NbWC (P4/nmm) by r2SCAN -> N(E) within ~0.2 eV of EF 0.473 states/eV per atom, direction-averaged Drude plasma frequency 6.585 eV, bare in-plane plasma frequency ωp,ab 6.499 eV, Drude ħω_p (c-axis component) 6.753 eV, mean ρ0 × λ over crystal directions 8.358 10⁻¹⁶ Ω m², resistivity–mean free path product in the basal plane 8.804 10⁻¹⁶ Ω m²
SrPd₂Ge₂ (I4/mmm, no. 139) by LDA -> N(E) within ~0.2 eV of EF 0.556 states/eV per atom
fluorite-type ScH2 (Fm-3m) by PBE -> N(E) within ~0.2 eV of EF 0.241 states/eV per atom, ⟨vF⟩ 5.491 10⁵ m/s
InBP₂ (P3m1, no. 156) by LDA -> N(E) within ~0.2 eV of EF 0.137 states/eV per atom
Ti₂AlN (P6₃/mmc, no. 194), (0001) in-plane biaxial strain of +1.2% by r2SCAN -> N(E) within ~0.2 eV of EF 0.455 states/eV per atom, E_strain 3.841 meV/atom, average in-plane stress (tensile positive) 4.023 GPa
α-Ti (P63/mmc) by PBE -> N(E) within ~0.2 eV of EF 1.091 states/eV per atom, ⟨vF⟩ 2.718 10⁵ m/s
Ti2MoCN2 (I4/mmm) by LDA -> N(E) within ~0.2 eV of EF 0.430 states/eV per atom
β-Sn (I4₁/amd, no. 141), under an applied pressure of 3 GPa by LDA -> N(E) within ~0.2 eV of EF 0.435 states/eV per atom, ⟨vF⟩ 13.52 10⁵ m/s, direction-averaged Drude plasma frequency 9.495 eV, bare in-plane plasma frequency ωp,ab 9.754 eV, Drude ħω_p (c-axis component) 8.954 eV, mean ρ0 × λ over crystal directions 8.019 10⁻¹⁶ Ω m²